Formula; Method; Remark; ΔE_seg (reference: most stable solute site in bulk Au, negative = segregation favored) [eV]
Ge diffusion along the Σ7 (321)[-111] symmetric tilt grain boundary in fcc Au; r2SCAN; this method missed its lab check; -0.59